First-principles data

Calculations on the (10-10) surface of V2W7 (P-3m1) (15.2 Å film) with PBEsol yield a density of states within about 0.2 eV of the Fermi level of 0.584 states/eV per atom.
With HSE12s, we obtain for the (10-10) surface of Mg6Ir2Ag (P-3m1) (7.9 Å film) (remark: doubtful) a density of states within about 0.2 eV of the Fermi level of 0.326 states/eV per atom.
Calculations on a film with its surfaces parallel to the (010) planes of Cr1 Rh2 (thickness ≈ 14 Å, indexed as {10-10} in the underlying hexagonal cell, Ir substituted for the outermost Rh) with HSE06 yield a density of states within about 0.2 eV of the Fermi level of 0.894 states/eV per atom.
With HSE06, we obtain for a film with its surfaces parallel to the (110) planes of gallium(III) nitride (GaN) (thickness of about 8 Å, with substitution of the outermost Ga by In) a density of states within about 0.2 eV of the Fermi level of 0.052 states/eV per atom.
With HSE06, we obtain for a film with its surfaces parallel to the (101̄0) planes of Au1 Mg3 Pd2 Sc3 (ca. 12 Å thick, in the ordered crystal's own setting, outermost Mg sites occupied by Ca) a density of states within about 0.2 eV of the Fermi level of 0.604 states/eV per atom.
Calculations on Pt2 Sc1 Si2 (P4/nmm) with r2SCAN+SOC yield a density of states within about 0.2 eV of the Fermi level of 0.464 states/eV per atom.
With LDA, we obtain for the (110) surface of FePtCu2 (P4mm) (5.7 Å film) a density of states within about 0.2 eV of the Fermi level of 0.686 states/eV per atom, a spin polarisation near the Fermi level of -42.76 % and a largest spin moment on one atom of 3.061 μB.
Calculations on lead(IV) oxide (PbO₂) (C2/m) with optB86b-vdW yield a density of states within about 0.2 eV of the Fermi level of 0.128 states/eV per atom.
With r2SCAN, we obtain for a (100) slab of O4 Rh1 Sb1 (I4₁md) (9.8 Å thick layer) a density of states within about 0.2 eV of the Fermi level of 0.275 states/eV per atom.
Calculations on the (11-20) surface of Ni2Ag2In5Bi (P3m1) (6.8 Å film) with r2SCAN yield a density of states within about 0.2 eV of the Fermi level of 0.421 states/eV per atom.
With PBEsol, we obtain for a (100) slab of Ag5 Cu2 (C2/m) (14.2 Å thick layer) a density of states within about 0.2 eV of the Fermi level of 0.283 states/eV per atom.
With v2-sregTM, we obtain for Al2 Au2 Zr1 (P4/nmm) a density of states within about 0.2 eV of the Fermi level of 0.450 states/eV per atom.
With LDA, we obtain for a (0001) slab of hexagonal uranium sesquinitride (11.3 Å thick layer) a density of states within about 0.2 eV of the Fermi level of 1.315 states/eV per atom, a spin polarisation near the Fermi level of 63.13 % and a largest spin moment on one atom of 1.108 μB.
With PBEsol, we obtain for a (311) film of IrSn2 (about 8 Å thick, with Pb for the outermost Sn) a density of states within about 0.2 eV of the Fermi level of 0.647 states/eV per atom.
Calculations on a (110) slab of Ag1 Zn4 (Immm) (9.2 Å thick layer) with r2SCAN yield a density of states within about 0.2 eV of the Fermi level of 0.284 states/eV per atom.
With LDA, we obtain for the (110) surface of Hf5CN4 (C2/m) (6.0 Å film) a density of states within about 0.2 eV of the Fermi level of 0.358 states/eV per atom.
Calculations on a (110) slab of Hf4 Mo1 Pd1 (P4/mmm) (9.4 Å thick layer) with PBEsol yield a density of states within about 0.2 eV of the Fermi level of 1.128 states/eV per atom.
Calculations on Ca2 Pd3 Sc1 (P4/mmm) with optB86b-vdW yield a density of states within about 0.2 eV of the Fermi level of 0.576 states/eV per atom.
Calculations on a (101) slab of Ga6 Sn1 (P4/nbm) (11.8 Å thick layer) with PBEsol (remark: doubtful) yield a density of states within about 0.2 eV of the Fermi level of 0.383 states/eV per atom.
With HSEsol, we obtain for a (100) slab of Ga1 Hf1 Pd1 Ru1 (I4̄m2) (10.5 Å thick layer) a density of states within about 0.2 eV of the Fermi level of 0.381 states/eV per atom.
With HSE06, we obtain for a (001) slab of Ge1 Ni1 V1 (P2₁/m) (6.7 Å thick layer) a density of states within about 0.2 eV of the Fermi level of 0.406 states/eV per atom.
Calculations on the (110) surface of V4MoPt5 (P4/mmm) (7.6 Å film) with HSE12 yield a density of states within about 0.2 eV of the Fermi level of 0.693 states/eV per atom.
With r2SCAN+SOC, we obtain for La1 Pb1 (I4₁/amd) a density of states within about 0.2 eV of the Fermi level of 0.629 states/eV per atom and a mean Fermi velocity of 4.398 10⁵ m/s.
Calculations on a (001) slab of Ca1 Ni1 Si2 (Cmcm) (5.8 Å thick layer) with mBEEF (remark: doubtful) yield a density of states within about 0.2 eV of the Fermi level of 0.561 states/eV per atom.
With r2SCAN+SOC, we obtain for Ag3 Pt2 (I4/mmm) a density of states within about 0.2 eV of the Fermi level of 0.472 states/eV per atom.
Calculations on the (010) surface of TaNbWSi6 (Fmm2) (8.0 Å film) with HSE06 (remark: doubtful) yield a density of states within about 0.2 eV of the Fermi level of 0.361 states/eV per atom.
With SOGGA, we obtain for Y4PdZn2Al (R-3m) a density of states within about 0.2 eV of the Fermi level of 0.647 states/eV per atom.
Calculations on the (110) surface of Ca2LaY (P4mm) (10.5 Å film) with r2SCAN yield a density of states within about 0.2 eV of the Fermi level of 1.359 states/eV per atom.
With BLYP, we obtain for the (001) surface of Nb4O5 (P42/nmc) (4.8 Å film) a density of states within about 0.2 eV of the Fermi level of 0.576 states/eV per atom.
With HSE06, we obtain for a (112̄0) slab of C2 Ge2 Nb3 Ti1 (P3m1) (6.3 Å thick layer) a density of states within about 0.2 eV of the Fermi level of 0.314 states/eV per atom.
With r2SCAN+SOC, we obtain for a (001) slab of Al1 Au2 Pd2 (I4/mmm) (9.0 Å thick layer) a density of states within about 0.2 eV of the Fermi level of 0.283 states/eV per atom.
With r2SCAN+SOC, we obtain for Ag5 Zr1 (C2/m) a density of states within about 0.2 eV of the Fermi level of 0.455 states/eV per atom.